{"compound": "tetragonal LiSr2NTe", "space_group": "P4/mmm", "method": "HSE", "net moment [μB/atom]": 0.0}
{"compound": "cubic LiBeP", "space_group": "F-43m", "method": "r2SCAN+rVV10", "net moment [μB/atom]": 0.0}